Relaxed structures from a DFT study of Ni(dmap)2 adsorbed on Ni/Si-terminated NiSi(111) precovered with 10.4 O per nm²

They can include metastable forms and reference structures, such as a clean host or a free molecule. Learned potentials proposed many of the starting structures, and made any amorphous part.

A slab (C10H24N2Ni57O18Si64), relaxed in rev-vdW-DF2 with the first 68 atoms held:
175
Lattice="12.7812 0 0 -2.3901 12.0786 0 0 0 27.5" pbc="T T F"
Si 12.391 1.375 6
Si 5.402 4.395 6
Si 11.195 7.415 6
Si 4.207 10.434 6
Ni 7.761 0.351 6.214
Ni 0.773 3.371 6.214
Ni 6.566 6.391 6.214
Ni -0.422 9.41 6.214
Si 2.795 2.331 6.349
Si 8.588 5.351 6.349
Si 1.6 8.37 6.349
Si 7.393 11.39 6.349
Si 8.068 2.721 6.425
Si 1.08 5.741 6.425
Si 6.873 8.76 6.425
Si -0.115 11.78 6.425
Ni 10.09 1.681 6.56
Ni 3.102 4.701 6.56
Ni 8.895 7.721 6.56
Ni 1.907 10.74 6.56
Si 5.46 0.657 6.774
Si 11.253 3.677 6.774
Si 4.265 6.697 6.774
Si 10.058 9.716 6.774
Ni 4.741 2.824 7.511
Ni 10.534 5.844 7.511
Ni 3.546 8.863 7.511
Ni 9.339 11.883 7.511
Ni 1.213 1.257 7.78
Ni 7.007 4.277 7.78
Ni 0.018 7.296 7.78
Ni 5.811 10.316 7.78
Si 7.483 0.404 8.517
Si 0.494 3.424 8.517
Si 6.288 6.443 8.517
Si -0.701 9.463 8.517
Ni 8.646 2.4 8.731
Ni 1.658 5.42 8.731
Ni 7.451 8.439 8.731
Ni 0.463 11.459 8.731
Si 10.668 1.36 8.866
Si 3.16 1.75 8.942
Si 3.68 4.379 8.866
Si 8.953 4.77 8.942
Si 9.473 7.399 8.866
Si 1.965 7.789 8.942
Si 2.485 10.419 8.866
Si 7.758 10.809 8.942
Ni 5.182 0.71 9.077
Ni 10.975 3.73 9.077
Ni 3.987 6.749 9.077
Ni 9.78 9.769 9.077
Si 6.345 2.706 9.291
Si -0.643 5.725 9.291
Si 5.15 8.745 9.291
Si -1.838 11.765 9.291
Ni -0.167 1.853 10.028
Ni 5.627 4.873 10.028
Ni -1.362 7.892 10.028
Ni 4.432 10.912 10.028
Ni 9.087 0.286 10.296
Ni 2.099 3.305 10.296
Ni 7.892 6.325 10.296
Ni 0.903 9.345 10.296
Si 8.368 2.453 11.033
Si 1.38 5.472 11.033
Si 7.173 8.492 11.033
Si 0.185 11.512 11.033
Ni 9.507 4.444 11.213
Ni 2.532 7.429 11.177
Ni 3.707 1.4 11.344
Si 2.874 9.727 11.279
Ni 8.267 10.505 11.308
Si 11.013 0.755 11.43
Si 3.967 3.753 11.425
Si 4.551 6.444 11.446
Si 9.772 6.76 11.407
Si 10.269 9.449 11.443
Si 5.755 0.374 11.457
Si 11.51 3.375 11.485
Ni -0.956 5.705 11.543
Ni 6.039 2.695 11.647
Ni 4.883 8.726 11.614
Ni -2.112 11.777 11.586
Si 0.327 7.715 11.704
Si 7.36 4.816 11.909
Si 6.102 10.916 11.889
Si 1.569 1.889 11.996
Ni -0.567 9.905 12.408
Ni 7.661 0.935 12.493
Ni 0.686 3.94 12.451
Ni 6.506 6.964 12.461
Ni 1.771 11.167 12.66
Ni 9.866 2.399 12.786
Ni 5.389 4.801 12.839
Ni 8.692 8.421 12.808
Ni 2.992 5.353 12.868
Ni 4.168 10.739 12.913
Ni 11.11 7.637 12.952
Ni 12.368 1.616 13.053
Ni 2.758 8.85 13.426
Ni 4.122 2.84 13.6
Si 3.299 0.827 13.753
Si -0.467 5.488 13.762
Ni 0.44 8.272 13.807
Si -1.691 11.611 13.819
Si 7.574 10.117 13.9
Si 8.599 4.041 13.965
Si 5.11 8.57 13.959
Si 6.309 2.208 14.09
Si 10.608 1.068 14.392
Ni 1.6 2.712 14.433
Si 9.442 7.082 14.427
O 1.986 0.251 14.645
Si 4.488 5.782 14.578
Si 2.194 6.926 14.597
Si 2.973 11.535 14.606
O 6.256 9.515 14.724
O 7.886 11.558 14.707
O 11.541 4.446 14.803
O 8.965 5.516 14.756
O 0.616 6.294 14.784
O 7.398 3.248 14.854
O 10.573 10.463 14.93
O 5.077 7.265 15.028
Si -1.427 8.991 14.952
O 6.123 0.856 15.135
Si -0.451 3.062 15.338
Si 1.67 9.216 15.499
Si 3.483 3.439 15.614
O 11.192 1.864 15.736
O 10.304 7.857 15.68
O -0.001 9.231 15.886
O 2.389 10.659 15.941
O 4.262 4.892 15.967
O 2.283 7.785 16.125
H 0.73 0.181 16.692
H -0.969 5.526 16.754
H 2.988 0.248 16.951
Ni 1.672 3.253 17.043
O -0.147 3.621 16.956
H 5.696 1.032 17.242
O 3.484 2.75 17.172
H 1.06 6.183 17.483
C -0.636 4.864 17.565
H 10.155 4.084 17.791
C -1.743 12.072 17.766
H -1.613 10.983 17.942
C 3.014 0.526 18.014
H 3.175 5.823 18.043
H 12.42 0.287 18.093
C 5.375 1.554 18.149
C 3.878 1.769 18.184
H 5.899 2.519 18.2
C 0.569 5.539 18.226
C 10.935 4.533 18.422
N 1.646 0.791 18.479
H 1.084 11.752 18.558
N 1.594 4.579 18.706
H 10.527 5.461 18.851
H 5.666 0.953 19.023
C 2.857 5.303 18.954
H 3.607 2.258 19.136
H 0.233 6.187 19.06
H 11.164 3.834 19.237
H 3.638 4.587 19.241
H 0.325 3.227 19.727
H 2.727 6.039 19.771
C 1.536 0.546 19.913
C 1.159 3.904 19.94
H -0.722 11.545 20.15
H 0.545 0.856 20.274
H 1.991 3.315 20.341
H 2.3 1.107 20.469
H 0.85 4.646 20.702

A slab (C10H24N2Ni57O18Si64, net moment 1.2 μB), relaxed in rev-vdW-DF2 with the first 68 atoms held:
175
Lattice="12.7812 0 0 -2.3901 12.0786 0 0 0 27.5" pbc="T T F"
Si 12.391 1.375 6
Si 5.402 4.395 6
Si 11.195 7.415 6
Si 4.207 10.434 6
Ni 7.761 0.351 6.214
Ni 0.773 3.371 6.214
Ni 6.566 6.391 6.214
Ni -0.422 9.41 6.214
Si 2.795 2.331 6.349
Si 8.588 5.351 6.349
Si 1.6 8.37 6.349
Si 7.393 11.39 6.349
Si 8.068 2.721 6.425
Si 1.08 5.741 6.425
Si 6.873 8.76 6.425
Si -0.115 11.78 6.425
Ni 10.09 1.681 6.56
Ni 3.102 4.701 6.56
Ni 8.895 7.721 6.56
Ni 1.907 10.74 6.56
Si 5.46 0.657 6.774
Si 11.253 3.677 6.774
Si 4.265 6.697 6.774
Si 10.058 9.716 6.774
Ni 4.741 2.824 7.511
Ni 10.534 5.844 7.511
Ni 3.546 8.863 7.511
Ni 9.339 11.883 7.511
Ni 1.213 1.257 7.78
Ni 7.007 4.277 7.78
Ni 0.018 7.296 7.78
Ni 5.811 10.316 7.78
Si 7.483 0.404 8.517
Si 0.494 3.424 8.517
Si 6.288 6.443 8.517
Si -0.701 9.463 8.517
Ni 8.646 2.4 8.731
Ni 1.658 5.42 8.731
Ni 7.451 8.439 8.731
Ni 0.463 11.459 8.731
Si 10.668 1.36 8.866
Si 3.16 1.75 8.942
Si 3.68 4.379 8.866
Si 8.953 4.77 8.942
Si 9.473 7.399 8.866
Si 1.965 7.789 8.942
Si 2.485 10.419 8.866
Si 7.758 10.809 8.942
Ni 5.182 0.71 9.077
Ni 10.975 3.73 9.077
Ni 3.987 6.749 9.077
Ni 9.78 9.769 9.077
Si 6.345 2.706 9.291
Si -0.643 5.725 9.291
Si 5.15 8.745 9.291
Si -1.838 11.765 9.291
Ni -0.167 1.853 10.028
Ni 5.627 4.873 10.028
Ni -1.362 7.892 10.028
Ni 4.432 10.912 10.028
Ni 9.087 0.286 10.296
Ni 2.099 3.305 10.296
Ni 7.892 6.325 10.296
Ni 0.903 9.345 10.296
Si 8.368 2.453 11.033
Si 1.38 5.472 11.033
Si 7.173 8.492 11.033
Si 0.185 11.512 11.033
Ni 9.515 4.434 11.173
Ni 8.296 10.514 11.216
Ni 3.716 1.39 11.311
Ni 2.517 7.446 11.267
Si 5.728 0.381 11.413
Si 10.999 0.725 11.416
Si 4.104 3.663 11.356
Si 4.596 6.441 11.413
Si 2.833 9.769 11.364
Si 11.447 3.361 11.517
Si 9.783 6.723 11.458
Si 10.31 9.509 11.456
Ni -0.934 5.7 11.65
Ni -2.089 11.803 11.583
Ni 6.144 2.698 11.673
Ni 4.863 8.751 11.651
Si 0.262 7.738 11.775
Si 1.525 1.792 11.925
Si 7.373 4.851 11.896
Si 6.135 10.83 11.894
Ni 7.673 0.832 12.383
Ni 0.692 3.815 12.351
Ni 6.478 6.956 12.464
Ni -0.499 9.987 12.53
Ni 3.022 5.285 12.589
Ni 9.83 2.201 12.758
Ni 8.625 8.52 12.811
Ni 1.763 11.285 12.795
Ni 11.015 7.841 12.908
Ni 5.348 4.64 12.998
Ni 4.183 10.803 12.969
Ni 12.298 1.607 13.076
Ni 3.15 3.045 13.443
Ni 2.749 8.917 13.539
Si 3.231 0.956 13.83
Si 2.09 6.819 13.823
Ni 0.379 8.214 13.942
Si -1.795 11.822 13.864
Si 6.867 2.468 13.985
Si -0.228 4.948 13.972
Si 4.983 8.486 14.047
Si 7.401 10.047 13.96
Si 8.002 4.683 14.144
O 8.551 3.047 14.205
Si 10.677 0.918 14.417
Si 4.183 5.721 14.535
Si 9.4 7.364 14.492
Si 3.156 11.982 14.533
O 1.911 0.376 14.721
Ni 0.998 2.938 14.66
O 0.685 6.207 14.669
O 6.526 4.038 14.757
O 6.142 9.393 14.841
Si 1.32 10.128 14.815
O 7.763 11.474 14.765
Si -1.471 9.207 14.894
O 10.449 10.628 14.903
O 11.308 4.527 15.013
O 8.758 5.886 14.995
O 4.975 7.099 15.016
O 6.225 1.345 15.073
Si 2.859 3.502 15.738
O 10.306 8.093 15.719
O 10.776 1.825 15.799
Si 11.865 3.112 15.775
O -0.026 9.639 15.766
O 2.322 11.146 15.77
O 3.777 4.893 15.903
H 0.293 0.173 16.697
H -0.283 6.226 16.921
H 1.887 6.48 16.863
H 2.495 0.43 17.089
H 5.027 1.05 17.151
H 10.511 5.186 17.184
Ni 1.013 3.305 17.301
O 3.073 3.024 17.369
O 11.743 3.534 17.44
C 0.08 0.342 17.756
H 11.836 0.716 17.864
C 11.239 4.808 17.92
C -0.391 5.821 17.937
C 1.969 6.245 17.929
C 2.417 0.835 18.109
C 4.865 1.543 18.113
H 2.965 5.83 18.123
H 5.522 2.421 18.173
N 1.032 1.331 18.3
C 3.421 1.962 18.28
N 0.935 5.254 18.298
H -2.213 11.455 18.29
H 1.834 7.176 18.514
H -0.639 6.669 18.607
H 2.634 0.012 18.82
H 5.143 0.838 18.911
H 9.643 3.895 19.037
C 10.496 4.562 19.225
H 3.297 2.419 19.279
H 10.108 5.514 19.618
C 0.729 1.503 19.732
C 1.05 5.017 19.749
H -0.284 1.915 19.834
H 11.126 4.098 19.996
H 2.064 4.656 19.971
H 0.325 4.269 20.08
H 1.443 2.186 20.206
H 0.769 0.528 20.258
H 0.881 5.955 20.314

A slab (C10H24N2Ni57O18Si64), relaxed in rev-vdW-DF2 with the first 68 atoms held:
175
Lattice="12.7812 0 0 -2.3901 12.0786 0 0 0 27.5" pbc="T T F"
Si 12.391 1.375 6
Si 5.402 4.395 6
Si 11.195 7.415 6
Si 4.207 10.434 6
Ni 7.761 0.351 6.214
Ni 0.773 3.371 6.214
Ni 6.566 6.391 6.214
Ni -0.422 9.41 6.214
Si 2.795 2.331 6.349
Si 8.588 5.351 6.349
Si 1.6 8.37 6.349
Si 7.393 11.39 6.349
Si 8.068 2.721 6.425
Si 1.08 5.741 6.425
Si 6.873 8.76 6.425
Si -0.115 11.78 6.425
Ni 10.09 1.681 6.56
Ni 3.102 4.701 6.56
Ni 8.895 7.721 6.56
Ni 1.907 10.74 6.56
Si 5.46 0.657 6.774
Si 11.253 3.677 6.774
Si 4.265 6.697 6.774
Si 10.058 9.716 6.774
Ni 4.741 2.824 7.511
Ni 10.534 5.844 7.511
Ni 3.546 8.863 7.511
Ni 9.339 11.883 7.511
Ni 1.213 1.257 7.78
Ni 7.007 4.277 7.78
Ni 0.018 7.296 7.78
Ni 5.811 10.316 7.78
Si 7.483 0.404 8.517
Si 0.494 3.424 8.517
Si 6.288 6.443 8.517
Si -0.701 9.463 8.517
Ni 8.646 2.4 8.731
Ni 1.658 5.42 8.731
Ni 7.451 8.439 8.731
Ni 0.463 11.459 8.731
Si 10.668 1.36 8.866
Si 3.16 1.75 8.942
Si 3.68 4.379 8.866
Si 8.953 4.77 8.942
Si 9.473 7.399 8.866
Si 1.965 7.789 8.942
Si 2.485 10.419 8.866
Si 7.758 10.809 8.942
Ni 5.182 0.71 9.077
Ni 10.975 3.73 9.077
Ni 3.987 6.749 9.077
Ni 9.78 9.769 9.077
Si 6.345 2.706 9.291
Si -0.643 5.725 9.291
Si 5.15 8.745 9.291
Si -1.838 11.765 9.291
Ni -0.167 1.853 10.028
Ni 5.627 4.873 10.028
Ni -1.362 7.892 10.028
Ni 4.432 10.912 10.028
Ni 9.087 0.286 10.296
Ni 2.099 3.305 10.296
Ni 7.892 6.325 10.296
Ni 0.903 9.345 10.296
Si 8.368 2.453 11.033
Si 1.38 5.472 11.033
Si 7.173 8.492 11.033
Si 0.185 11.512 11.033
Ni 9.557 4.394 11.238
Si 11.047 0.741 11.266
Ni 3.671 1.461 11.279
Si 9.843 6.704 11.295
Ni 2.517 7.486 11.3
Si 4.497 6.421 11.363
Si 10.377 9.469 11.439
Si 5.789 0.342 11.49
Ni 6.033 2.675 11.532
Si 11.599 3.368 11.455
Si 4.042 3.813 11.486
Si 2.859 9.857 11.495
Ni -0.909 5.686 11.591
Ni 4.887 8.77 11.585
Ni 8.312 10.502 11.591
Ni -2.072 11.765 11.561
Si 1.355 1.786 11.833
Si 0.311 7.83 11.833
Si 5.989 10.841 11.845
Si 7.232 4.669 11.864
Ni 6.477 6.824 12.361
Ni 7.71 0.929 12.571
Ni 8.704 8.15 12.614
Ni 9.959 2.166 12.73
Ni -0.449 10.04 12.66
Ni 1.739 11.469 12.729
Ni 0.691 3.954 12.761
Ni 3.013 5.396 12.91
Ni 11.152 7.845 12.858
Ni 11.608 0.445 13.327
Ni 9.723 6.085 13.526
Si 4.116 1.54 13.603
Ni 4.95 3.788 13.623
Si 9.218 4.004 13.597
Ni 3.434 9.47 13.611
Si 1.625 6.987 13.796
Si -0.871 5.49 13.906
Si 5.001 6.057 13.914
Si 5.771 8.498 13.867
Si 8.235 10.273 13.912
Ni 5.39 10.704 13.929
Si -1.763 11.314 13.939
Ni 0.881 1.796 14.085
Ni 7.297 5.074 14.103
Si 11.564 2.566 14.246
Si 2.428 3.815 14.405
Si 9.289 0.836 14.514
Si 6.846 1.767 14.504
O 2.87 2.161 14.569
O 1.808 8.484 14.557
O 7.495 8.713 14.589
O 0.331 6.371 14.725
Si 0.565 9.699 14.696
O 9.808 10.13 14.736
O 6.449 3.337 14.777
Si 2.626 11.405 14.813
O 4.949 7.435 14.898
Si 10.719 8.61 14.892
O 7.267 11.278 14.893
O 5.328 1.04 15.015
Si 8.418 7.168 15.059
O 0.971 0.217 15.175
Ni 0.02 3.956 15.342
O 3.993 10.677 15.292
O 10.674 1.58 15.528
O 8.068 1.334 15.565
O -0.67 9.061 15.667
O 1.339 10.816 15.685
O 7.419 6.196 15.815
O 9.665 7.86 15.94
O 2.237 4.31 15.994
H 4.122 5.162 16.092
H 2.406 6.98 16.462
H 10.644 5.669 16.709
H 9.878 3.524 16.795
C 3.268 5.004 16.779
H 12.046 1.422 17.027
C 10.975 1.678 16.965
H 2.439 1.907 17.154
N 11.9 4.025 17.191
H -0.497 6.117 17.255
C 2.767 6.344 17.279
H 3.792 0.793 17.351
C 10.724 3.126 17.38
C 11.447 5.425 17.413
H 7.92 11.739 17.372
N 4.306 2.83 17.47
H 5.986 1.582 17.605
H 9.092 0.913 17.74
C 3.371 1.741 17.709
H 6.335 3.324 17.691
C 10.164 0.676 17.763
H 3.597 6.881 17.762
C 3.794 4.12 17.908
C 5.629 2.541 18.005
H 1.957 6.232 18.016
H 0.525 2.682 18.072
C 0.127 3.692 18.226
H 0.954 4.402 18.161
H 10.434 3.167 18.447
H 4.61 4.7 18.371
H 11.064 5.539 18.444
H 3.017 3.999 18.695
H 10.514 0.697 18.806
H 3.131 1.625 18.794
H 5.637 2.472 19.118
H -0.333 3.757 19.229

A slab (Ni56O16Si64), relaxed in rev-vdW-DF2 with the first 68 atoms held:
136
Lattice="12.7812 0 0 -2.3901 12.0786 0 0 0 27.5" pbc="T T F"
Si 12.391 1.375 6
Si 5.402 4.395 6
Si 11.195 7.415 6
Si 4.207 10.434 6
Ni 7.761 0.351 6.214
Ni 0.773 3.371 6.214
Ni 6.566 6.391 6.214
Ni -0.422 9.41 6.214
Si 2.795 2.331 6.349
Si 8.588 5.351 6.349
Si 1.6 8.37 6.349
Si 7.393 11.39 6.349
Si 8.068 2.721 6.425
Si 1.08 5.741 6.425
Si 6.873 8.76 6.425
Si -0.115 11.78 6.425
Ni 10.09 1.681 6.56
Ni 3.102 4.701 6.56
Ni 8.895 7.721 6.56
Ni 1.907 10.74 6.56
Si 5.46 0.657 6.774
Si 11.253 3.677 6.774
Si 4.265 6.697 6.774
Si 10.058 9.716 6.774
Ni 4.741 2.824 7.511
Ni 10.534 5.844 7.511
Ni 3.546 8.863 7.511
Ni 9.339 11.883 7.511
Ni 1.213 1.257 7.78
Ni 7.007 4.277 7.78
Ni 0.018 7.296 7.78
Ni 5.811 10.316 7.78
Si 7.483 0.404 8.517
Si 0.494 3.424 8.517
Si 6.288 6.443 8.517
Si -0.701 9.463 8.517
Ni 8.646 2.4 8.731
Ni 1.658 5.42 8.731
Ni 7.451 8.439 8.731
Ni 0.463 11.459 8.731
Si 10.668 1.36 8.866
Si 3.16 1.75 8.942
Si 3.68 4.379 8.866
Si 8.953 4.77 8.942
Si 9.473 7.399 8.866
Si 1.965 7.789 8.942
Si 2.485 10.419 8.866
Si 7.758 10.809 8.942
Ni 5.182 0.71 9.077
Ni 10.975 3.73 9.077
Ni 3.987 6.749 9.077
Ni 9.78 9.769 9.077
Si 6.345 2.706 9.291
Si -0.643 5.725 9.291
Si 5.15 8.745 9.291
Si -1.838 11.765 9.291
Ni -0.167 1.853 10.028
Ni 5.627 4.873 10.028
Ni -1.362 7.892 10.028
Ni 4.432 10.912 10.028
Ni 9.087 0.286 10.296
Ni 2.099 3.305 10.296
Ni 7.892 6.325 10.296
Ni 0.903 9.345 10.296
Si 8.368 2.453 11.033
Si 1.38 5.472 11.033
Si 7.173 8.492 11.033
Si 0.185 11.512 11.033
Ni 9.518 4.433 11.166
Ni 8.285 10.486 11.239
Ni 3.706 1.383 11.277
Si 4.131 3.728 11.311
Ni 2.528 7.461 11.27
Si 5.71 0.386 11.427
Si 10.973 0.718 11.402
Si 4.602 6.45 11.419
Si 10.272 9.436 11.433
Si 2.842 9.756 11.403
Si 11.458 3.347 11.536
Si 9.792 6.754 11.461
Ni -0.951 5.67 11.563
Ni -2.137 11.818 11.559
Ni 6.151 2.729 11.691
Si 0.261 7.693 11.69
Ni 4.875 8.76 11.674
Si 1.432 1.794 11.866
Si 7.391 4.872 11.928
Si 6.143 10.856 11.95
Ni 7.671 0.864 12.402
Ni -0.671 10.043 12.442
Ni 0.651 3.894 12.477
Ni 6.481 6.962 12.473
Ni 3.007 5.38 12.662
Ni 9.807 2.184 12.78
Ni 8.739 8.418 12.815
Ni 1.706 11.166 12.834
Ni 5.333 4.657 13.039
Ni 4.157 10.882 12.954
Ni 12.207 1.538 13.107
Ni 3.014 3.023 13.102
Ni 11.198 7.6 13.104
Ni 0.604 8.629 13.662
Ni 2.933 8.966 13.667
Si 3.335 1.007 13.787
Si 1.959 6.948 13.778
Si -1.713 11.751 13.831
Si -0.695 5.539 13.873
Si 6.882 2.546 14.006
Si 7.525 9.948 13.962
Si 5.089 8.39 14.102
O 8.545 3.129 14.224
Si 8.003 4.765 14.205
Si 10.527 0.841 14.433
Ni 1.191 2.398 14.544
Si 5.538 0.003 14.559
Si 4.17 5.742 14.589
Si 9.531 7.373 14.608
O 1.977 0.417 14.652
O 0.867 5.789 14.743
O 6.513 4.115 14.778
Si 2.012 4.351 14.757
O 6.266 9.299 14.833
O 7.844 11.36 14.811
O 11.361 4.431 14.909
O 10.608 10.603 14.937
Si 11.945 2.871 15.041
Si -1.256 9.209 15.034
O 6.276 1.416 15.084
O 8.785 5.934 15.074
O 4.994 7.048 15.144
Si 1.483 10.094 15.102
O 10.804 1.836 15.749
O 3.247 4.992 15.749
O 10.438 8.137 15.802
O 2.445 11.233 15.859
O 0.109 9.67 15.983
